crystal, symmetry, case, method, CBM depth below vacuum [eV]
Al3PAs2(10-10), P6_3mc, 3.4 Å slab, HSE, 2.84
Cs2SnZn2Te4(010), C2/m, 6.7 Å slab, HSE, 1.49
ZrS2IBr, P-1, "2D slab, layer count 1", r²SCAN+D3(BJ), 4.54
ZnBi2F8(010), C2/m, 11.0 Å slab, GGA-PBEsol, 3.27
GaAlNSb(010), Cc, 7.5 Å slab, HSE, 3.58
Mg2Ga2S2Se3, -, 2D slab, HSE, 3.56
Cs2TlAs(010), P2_1/m, 9.9 Å slab, WC, 1.69
Bi2O2S(001), Pnnm, 9.5 Å slab, HISS, 3.82